Computed values

r2SCAN+rVV10 gives rutile FeF2 (P42/mnm) a calculated minimum direct energy gap of 1.272 eV.
r2SCAN+D3(BJ) predicts that cubic AlLaO3 (#221) (+3% uniaxial deformation along [110]) has a hole conductivity effective mass (directional harmonic mean) of 0.925 m₀, a total energy per atom referenced to zero strain of 10.65 meV per atom and a σ (uniaxial, tension positive) of 10.33 GPa.
rigid-ion Morse (force field) gives MgO2Zn (#160) (ε_biax = +2.4% in the (0001) plane, all other strains zero) a total energy per atom referenced to zero strain of 12.59 meV per atom and an average in-plane normal stress (+ tensile, − compressive) of 6.694 GPa.
LDA predicts that Co4N (#215) has a net magnetization of 0.82 μB per atom.
PBE predicts that a 2D sheet of BiS6Sb3 (uniaxially strained in-plane by +0.5%, normal to a shortest lattice vector) (remark: doubtful) has an ionisation energy of 5.42 eV.
HSE06@PBE predicts that β-OPb (#57) ([001]–[100] shear strain: +4.5%) has a calculated band gap E_g of 2.94 eV. When unstrained OPb (β-OPb massicot, orthorhombic, Pbcm) is measured, the band gap is 2.7 eV.
PBEsol predicts that AuI2K5O2 (#55) (at 2 GPa) has a maximum distance from O to its first-shell neighbors of 2.011 Å and a (V − V_0)/V_0 of -6.630 %.
GFN1-xTB (tight binding) predicts that Ge7Si (#25) (biaxial ε_∥ = +1%, (100) plane) has an atomic volume of 24.3 Å^3/atom.
rigid-ion Morse (force field) predicts that CaO6SrTi2 (#63) (biaxial ε_∥ = -1%, (001) plane) has a total energy per atom referenced to zero strain of 2.005 meV per atom and an average in-plane normal stress (+ tensile, − compressive) of -2.768 GPa.
PBE gives cubic diamond (C) (ε_biax = -3% in the (001) plane, all other strains zero) a hole conductivity effective mass (directional harmonic mean) of 0.331 m₀, a total energy per atom referenced to zero strain of 41.24 meV per atom and an average in-plane normal stress (+ tensile, − compressive) of -39.88 GPa. In the lab, unstrained C (diamond, Fd-3m) shows a hole mass of 0.75 m_e (300 K, density-of-states).
LDA predicts that Bi2SiWO8 (Pm) has a hole conductivity effective mass (directional harmonic mean) of 1.207 m₀.
PBEsol predicts that F6Li2Zr (#162) (biaxial ε_∥ = +1%, (0001) plane) has a total energy per atom referenced to zero strain of 0.618 meV per atom and an average in-plane normal stress (+ tensile, − compressive) of 0.906 GPa.
HSE06@PBE gives S3TeW2 (#26) (-1.2% uniaxial deformation along [100]) a calculated band gap E_g of 1.21 eV.
PBE0@PBE gives O6Si2Sn (#5) (under uniaxial strain of -1.5% in the [100] direction, other dimensions fixed) a calculated band gap E_g of 5.86 eV.
LDA gives CsBaClBr2 (P4/mmm) an atomic volume of 43.2 Å^3/atom.
r2SCAN+D3(BJ) predicts that Lu4AlNbO10 (Cc) (+4.5% biaxial strain in the (001) plane, other dimensions held) has a calculated band gap E_g of 4.09 eV.